Computed values

Formula, Space group, experimental value, Functional, Remark, Formation energy [eV/atom]
hafnium zirconium selenide HfZrSe4, No. 12, -, PET-MAD-S 1.6+D3(BJ) (machine-learned potential), -, -1.56
WNi intermetallic, No. 123, -, GGA-PBEsol, -, 0.06
skippenite (Bi2Se2Te), -, formation enthalpy -0.265 eV/atom, DFT-LDA, doubtful: it includes the strain energy of another functional's geometry, -0.28
hafnium tin oxide HfSn3O8, No. 71, -, MACE-MPA-0+D3(BJ) (machine-learned potential), -, -2.37